{"compound": "electron-impact dissociative attachment of WO2 gas forming WO and O⁻", "method": "B2GP-PLYP-D3(BJ)//ωB97X-D3(BJ)", "remark": "not checked against measurements; a ground state's spin is unsure", "thermochemical threshold energy at 0 K [eV]": 5.51}